First-principles data

Compound & System & Functional & Remark & Transition level above valence band of amorphous InGa3Zn2O8 (+1/0) [eV] \\
\hline
In on Al's site near the interface of amorphous Al2O3 on amorphous InGa3Zn2O8 & 0.0 Å into the amorphous InGa3Zn2O8 from interface 2, at a site bonded to 4 O & HISS & one site in one model; a metastable level in HSE06; the same calculation in HSE06 missed its lab check & 1.45 \\